With DFT (r2SCAN), we obtain for Ba2MgZn4Ga3 (P-4m2) a principal EFG component Vzz at the Ba site of 3.76 ×10²¹ V/m², an electric field gradient asymmetry η at the barium nucleus of 0.29, an unsigned quadrupole coupling constant (QCC) of Ba of 21.5 MHz, a highest Ba NQR frequency of 10.9 MHz, a principal EFG component Vzz at the Mg site of 0.26 ×10²¹ V/m² and an electric field gradient asymmetry η at the magnesium nucleus of 0.00.
With DFT (r2SCAN), we obtain for hexagonal BaPt3Ga2 (P6/mmm) a principal EFG component Vzz at the Pt site of 9.41 ×10²¹ V/m² and an electric field gradient asymmetry η at the platinum nucleus of 0.51.
Calculations on hexagonal Sr2NiAuAs2 (P-6m2) with DFT (r2SCAN) yield a principal EFG component Vzz at the Au site of 45.0 ×10²¹ V/m², an electric field gradient asymmetry η at the gold nucleus of 0.00, an unsigned quadrupole coupling constant (QCC) of Au of 595 MHz and a highest Au NQR frequency of 297 MHz.
Calculations on monoclinic AuSbO4 (Cc) with DFT (r2SCAN) yield a principal EFG component Vzz at the Au site of -20.4 ×10²¹ V/m², an electric field gradient asymmetry η at the gold nucleus of 0.31, an unsigned quadrupole coupling constant (QCC) of Au of 270 MHz and a highest Au NQR frequency of 137 MHz.
Calculations on hexagonal Pd2AuZn6 (P-62m) with DFT (r2SCAN) yield a principal EFG component Vzz at the Au site of -3.03 ×10²¹ V/m² and an electric field gradient asymmetry η at the gold nucleus of 0.00.
With DFT (r2SCAN), we obtain for Ba8Au2Si (Cm) a principal EFG component Vzz at the Au site of -17.6 ×10²¹ V/m², an electric field gradient asymmetry η at the gold nucleus of 0.44, an unsigned quadrupole coupling constant (QCC) of Au of 233 MHz and a highest Au NQR frequency of 120 MHz.
Calculations on orthorhombic PtCu5Al2 (Pbam) with DFT (r2SCAN) yield a principal EFG component Vzz at the Pt site of -10.3 ×10²¹ V/m² and an electric field gradient asymmetry η at the platinum nucleus of 0.91.
Calculations on trigonal KHgScF6 (P-31c) with DFT (r2SCAN) yield a principal EFG component Vzz at the Hg site of 12.7 ×10²¹ V/m² and an electric field gradient asymmetry η at the mercury nucleus of 0.00.
Calculations on orthorhombic La4PtSn8 (Pmm2) with DFT (r2SCAN) yield a principal EFG component Vzz at the Pt site of -4.10 ×10²¹ V/m² and an electric field gradient asymmetry η at the platinum nucleus of 0.48.
Calculations on Ni2IrGe (P4/mmm) with DFT (r2SCAN) yield a principal EFG component Vzz at the Ir site of -23.9 ×10²¹ V/m² and an electric field gradient asymmetry η at the iridium nucleus of 0.00.
With DFT (r2SCAN), we obtain for cubic Y3Au3Sb4 (I-43d) a principal EFG component Vzz at the Au site of 1.32 ×10²¹ V/m², an electric field gradient asymmetry η at the gold nucleus of 0.00, an unsigned quadrupole coupling constant (QCC) of Au of 17.4 MHz and a highest Au NQR frequency of 8.71 MHz.
Calculations on tetragonal MgAgAu2 (I4/mmm) with DFT (r2SCAN) yield a principal EFG component Vzz at the Au site of 6.36 ×10²¹ V/m², an electric field gradient asymmetry η at the gold nucleus of 0.00, an unsigned quadrupole coupling constant (QCC) of Au of 84.2 MHz and a highest Au NQR frequency of 42.1 MHz.
Calculations on Zr4AuGa (P4/mcc) with DFT (r2SCAN) yield a principal EFG component Vzz at the Au site of 4.97 ×10²¹ V/m² and an electric field gradient asymmetry η at the gold nucleus of 0.00.
With DFT (r2SCAN), we obtain for Y5IrGe2 (Pnma) a principal EFG component Vzz at the Ir site of 36.1 ×10²¹ V/m², an electric field gradient asymmetry η at the iridium nucleus of 0.68, an unsigned quadrupole coupling constant (QCC) of Ir of 711 MHz and a highest Ir NQR frequency of 382 MHz.
Calculations on trigonal PtTi2Te6 (P-31m) with r²SCAN+rVV10 yield a principal EFG component Vzz at the Pt site of -3.25 ×10²¹ V/m² and an electric field gradient asymmetry η at the platinum nucleus of 0.00.
Calculations on SrZrPt2 (P4/mmm) with DFT (r2SCAN) yield a principal EFG component Vzz at the Pt site of -15.4 ×10²¹ V/m² and an electric field gradient asymmetry η at the platinum nucleus of 0.00.
With DFT (r2SCAN), we obtain for tetragonal BaCaAu5Si2 (P4/mmm) a principal EFG component Vzz at the Si site of -0.09 ×10²¹ V/m².
With DFT (r2SCAN), we obtain for CaIrO3 (Cmcm) a principal EFG component Vzz at the Ir site of -6.00 ×10²¹ V/m² and an electric field gradient asymmetry η at the iridium nucleus of 0.75.
With DFT (r2SCAN), we obtain for SrIr4In2Ge4 (I-42m) a principal EFG component Vzz at the Ir site of -16.0 ×10²¹ V/m² and an electric field gradient asymmetry η at the iridium nucleus of 0.11.
With DFT (r2SCAN), we obtain for Sc6IrCu5 (Cmmm) a principal EFG component Vzz at the Ir site of 4.63 ×10²¹ V/m², an electric field gradient asymmetry η at the iridium nucleus of 0.77, an unsigned quadrupole coupling constant (QCC) of Ir of 91.3 MHz and a highest Ir NQR frequency of 50.0 MHz.
With DFT (r2SCAN), we obtain for orthorhombic CaPtZn3 (Cmcm) a principal EFG component Vzz at the Pt site of 9.24 ×10²¹ V/m² and an electric field gradient asymmetry η at the platinum nucleus of 0.86.
Calculations on orthorhombic Ca2PtZn (Amm2) with DFT (r2SCAN) yield a principal EFG component Vzz at the Pt site of 14.5 ×10²¹ V/m² and an electric field gradient asymmetry η at the platinum nucleus of 0.59.
Calculations on hexagonal SrAu3Ga (P63/mmc) with DFT (r2SCAN) yield a principal EFG component Vzz at the Au site of -26.4 ×10²¹ V/m² and an electric field gradient asymmetry η at the gold nucleus of 0.24.
Calculations on tolovkite (IrSbS) (P213) with DFT (r2SCAN) yield a principal EFG component Vzz at the Ir site of -3.56 ×10²¹ V/m², an electric field gradient asymmetry η at the iridium nucleus of 0.00, an unsigned quadrupole coupling constant (QCC) of Ir of 70.3 MHz and a highest Ir NQR frequency of 35.2 MHz.